Calculated properties

[r2SCAN+rVV10] Au(001)/X2 oxyorthosilicate-type Y2SiO5(−111) interface: equilibrium interfacial distance d_0 = 1.77 Å
[r2SCAN with HSE06 band edges] HfRh3 on GaSb(110) (remark: this method failed its lab check): Φ_Bn = 0.38 eV, Φ_Bp = 0.15 eV
[r2SCAN+rVV10] Fm-3m CdO(100) on R-3c LaAlO3(01-12): shortest interatomic distance across the interface = 2.13 Å
[r²SCAN] thallium in copper: rate of change of γ_SF with solute content = -4.928 mJ/m² per at.%, stacking-fault energy γ_SF of the unalloyed metal = 51.074 mJ/m², volume change per dissolved impurity atom = 12.221 Å^3
[HSE06] cubic gallium(III) antimonide (F-43m): theoretical band-gap energy with spin-orbit effects included = 0.66 eV; vs measured: band gap 0.72 eV (sphalerite, at Γ)
[r²SCAN] Ni2Ga3 on GaAs(001): interface energy = 1.10 J/m²
[r2SCAN+rVV10] Sn(100)/molybdite-type MoO3(100) interface: equilibrium interfacial distance d_0 = 2.38 Å
[r2SCAN+rVV10 with HSE06 band edges] P63mc CdS(11-20) on R-3m BaSiF6(10-10): valence-band offset (CdS minus BaSiF6) = 4.30 eV, conduction-band offset (CdS minus BaSiF6) = -3.82 eV
[r2SCAN+rVV10 with HSE06 band edges] 1L-phosphorene/Pt(110) (remark: the sheet didn't stay whole; this method failed a lab check: a barrier's change between two contacts, against spectra): Φ_Bn = 0.618 eV, Φ_Bp = 0.899 eV
[HSE06 + SOC] Si1−xGex (x = 0.8125)/Si1−xGex (x = 0.5) interface (substrate: Si0.5Ge0.5(001)): conduction-band offset (Si0.5Ge0.5 minus Si0.1875Ge0.8125) = -0.173 eV, valence-band offset (Si0.1875Ge0.8125 minus Si0.5Ge0.5) = 0.329 eV, theoretical bandgap of Si0.1875Ge0.8125 = 0.812 eV, theoretical bandgap of Si0.5Ge0.5 = 0.968 eV
[r2SCAN+rVV10] Mo3Te4(10-11) [R-3]/CdP2(010) [Pna2_1] interface: shortest interatomic distance across the interface = 2.58 Å, dipole potential step across the interface = 0.90 eV
[r2SCAN+rVV10 with HSE06 band edges] InPO4(010) [Cmcm]/PdSe(110) [P4_2/mbc] heterojunction: valence-band offset (InPO4 minus PdSe) = -2.03 eV, conduction-band offset (InPO4 minus PdSe) = 1.59 eV
[r2SCAN+rVV10] Ta2Ni(110) [I4/mcm]/CuAl(10-1) [C2/m] interface: work per unit area to separate the interface into two free surfaces = 4.83 J/m², shortest interatomic distance across the interface = 2.58 Å, contact potential difference = -0.50 eV
[HSE06] MoSi2(001)/Si(110) interface with Pt substituted for Mo, 1.59 x 10^14 cm^-2 (remark: the contact is strongly strained; a lone dopant may differ; an idealized interface; the same calculation in r2SCAN failed its lab check): E(solute at interface) − E(solute in bulk MoSi2) = -1.56 eV
[r²SCAN] YSb on InAlAs2(001): interface energy = -0.56 J/m²
[r2SCAN+rVV10] Zr(0001) [P6_3/mmc]/PtCoO2(0001) [R-3m] interface: work per unit area to separate the interface into two free surfaces = 7.14 J/m², shortest interatomic distance across the interface = 2.50 Å, contact potential difference = -0.89 eV
[r2SCAN+rVV10 with HSE06 band edges] Pm-3m LaPd3(100) on C2/m AlNbO4(001) (remark: this method failed a lab check: a barrier's change between two metals on one substrate): Φ_Bn = 0.96 eV, Φ_Bp = 4.16 eV
[r2SCAN+rVV10] Nb(110)/matlockite-type LaOBr(001) interface: equilibrium interfacial distance d_0 = 2.30 Å
[r2SCAN+rVV10] ZrSe2/In2Se3-tet vdW heterojunction: interfacial binding energy (E_b) = 12.79 meV Å⁻², interlayer distance d = 3.441 Å, interlayer dipole step = 0.08 eV
[r2SCAN+rVV10 with HSE06 band edges] Ir(001)/lithiophosphate-type Li3PO4(010) interface: Φ_Bn = 4.17 eV
[r2SCAN+rVV10] Ag(100) [Fm-3m]/IrAs3(100) [Im-3] interface (remark: this method failed a lab check: work of separation): work per unit area to separate the interface into two free surfaces = 1.42 J/m²
[r2SCAN+rVV10] P63/mmc V2AlC(0001) on Fm-3m PbS(100) (remark: this method failed a lab check: work of separation): work per unit area to separate the interface into two free surfaces = 3.10 J/m²
[r2SCAN+rVV10] SrAgP(10-10) [P6_3/mmc]/VS4(11-1) [C2/c] interface: work per unit area to separate the interface into two free surfaces = 0.42 J/m², shortest interatomic distance across the interface = 2.64 Å, dipole potential step across the interface = -0.22 eV
[r2SCAN+rVV10] TlBiS2(10-14) [R-3m]/TiCoSb(110) [F-43m] interface: work per unit area to separate the interface into two free surfaces = 1.81 J/m², shortest interatomic distance across the interface = 2.22 Å, dipole potential step across the interface = -0.27 eV